Simulation summary

According to the study of doping limits (r²SCAN, against HSE06's band edges), tetragonal Ba2OSe in P4/nmm, no. 129 has a p-type Fermi level limit above Ev of 0.43 eV and an n-type dopability limit below the conduction-band minimum (CBM) of -0.57 eV.
At the the study of doping limits (r²SCAN, against HSE06's band edges) level, rosiaite-type SrSb2O6 shows a p-type Fermi level limit above Ev of 1.04 eV and an n-type dopability limit below the conduction-band minimum (CBM) of -0.75 eV.